Computed values

SCAN gives tetragonal Al4Co3Ir [P4/mmm] a DOS near EF (about ±0.2 eV) of 0.443 states/eV per atom. DFT-HSE06 predicts that orthorhombic BiYOS2 [Ima2] (remark: doubtful: it includes the strain energy of another functional's geometry) has an enthalpy of formation of -1.69 eV/atom. HISS gives Mg2InNbO6 [R3] an atomic volume of 11.0 Å^3/atom. evGW0@PBEsol predicts that rhombohedral TlBa2IO6 [R3] (in the unit cell of Sr2TlIO6) has a calculated band gap of 3.21 eV.